1. trirutile WV2O6, substitutional N impurity at the O site (site 2 of 2), 4.17% N: HSE12s (remark: doubtful: the cell isn't fully relaxed) total spin magnetic moment of the cell 15 μ_B, largest local spin magnetic moment μ_spin 1.685 μ_B
2. YScAu2Ge2 (P3m1, No. 156): DFT-PBEsol incompressibility 109 GPa
3. NbVAl6 (P4/mmm, No. 123): DFT-r2SCAN DOS near E_F (about ±0.4 eV) 0.196 states/eV per atom
4. β-As2Te3 (R-3m, No. 166), substitutional Cu impurity at the As site, 1 in 14: r2SCAN+rVV10 (remark: doubtful) lattice parameter c 29.64 Å